* beta-AuTi₃ in No. 223, Hf replacing Ti, 16.7% Hf: WC density of states within about 0.4 eV of the Fermi level 1.108 states/eV per atom
* tetragonal ordered Ba₀.₅Sr₀.₅TaO₃ in No. 123, neutral O vacancy defect (site 2 of 3), 30-atom cell: PBEsol density of states within about 0.4 eV of the Fermi level 0.288 states/eV per atom
* trigonal ordered NbWS₃.₅Se₀.₅ in No. 156, neutral S vacancy defect (site 4 of 7), 36-atom cell: LDA (remark: doubtful: the average over energy may be far from the value at the Fermi level itself, and can even change the other way) density of states within about 0.4 eV of the Fermi level 0.399 states/eV per atom
* hexagonal TiSSe in No. 187, Sb replacing Se, 1 in 8: PBE+D3(BJ) (remark: doubtful) density of states within about 0.4 eV of the Fermi level 0.556 states/eV per atom
* monoclinic PdPt₂TiSi₄ in No. 6, Sb replacing Si (site 1 of 4), 25% Sb: LDA density of states within about 0.4 eV of the Fermi level 0.555 states/eV per atom
* orthorhombic Hf₂CSi in No. 44: SCAN density of states within about 0.4 eV of the Fermi level 0.624 states/eV per atom
* orthorhombic ordered TiSi₀.₇₅Ge₀.₂₅ in No. 65, Sc replacing Ti (site 1 of 2), 12.5% Sc: LDA density of states within about 0.4 eV of the Fermi level 0.611 states/eV per atom
* K in Im-3m, neutral K vacancy, 32-atom cell: PBEsol density of states within about 0.4 eV of the Fermi level 0.788 states/eV per atom
* monoclinic ZrHf₂Se₄Te₂ in No. 12, Sb replacing Se (next to 2 Hf and 1 Zr), 8.33% Sb: PBE+D3(BJ) density of states within about 0.4 eV of the Fermi level 0.283 states/eV per atom
* cubic Hg₄Pt in No. 229, neutral Hg vacancy defect, 25-atom cell: TPSS density of states within about 0.4 eV of the Fermi level 0.266 states/eV per atom
* HfSeTe in P3m1: r2SCAN+rVV10 density of states within about 0.4 eV of the Fermi level 0.143 states/eV per atom
* tetragonal SnZnAu₂Te₄ in No. 121, In replacing Sn, 1 in 4: PBEsol density of states within about 0.4 eV of the Fermi level 0.262 states/eV per atom